compound & space group & system & functional & remark & result \\
\hline
K₂Na₂TiTe₄ & No. 21 & +1% isotropic strain within the (100) plane & HISS & - & calculated smallest direct gap 2.583 eV; energy relative to the unstrained cell 0.353 meV/atom; mean in-plane stress, positive in tension 0.134 GPa \\
Ge₄S₂SeTe & No. 8 & - & PBEsol & doubtful: the gap is so narrow that the bands may be inverted & hole mass (harmonic mean over directions) 0.415 m_e \\